Simulation summary

DFT (PBEsol) predicts that La₃Zn₈GaIn₃ in P1 (far pair) (remark: doubtful: the reference from which the result counts may be unsound) has an interaction energy of the pair (negative for attraction) of 0.007 eV.
hybrid DFT (HSE06) gives the In₂Ga₂N₃As(112̄0) surface in P3m1 (8.9 Å film) a calculated smallest direct gap of 0.534 eV.